Q: What does HSE06 ΔSCF on r²SCAN geometries give for the hydrogen-nitrogen pair (H<sub>i</sub>–N<sub>O</sub>) in cassiterite (SnO<sub>2</sub>) (charge 0, atom: Sn with 5 O at 2.06 to 2.08 Å and 1 N at 2.12 Å, 2.1 Å from the defect) (remark: such values missed their lab check, which had only other elements)?
A: The Sn 3d BE shift vs. pristine crystal is -0.15 eV.